Calculations on the gas-phase insertion VOCl3 + SiF2 → VO(SiClF2)Cl2 with ωB97X-D3(BJ) (remark: a species has a lower, rearranged form) yield a Hirshfeld atomic charge q(V) in the product of 0.39 e and a Hirshfeld atomic charge q(Si) in the product of 0.41 e.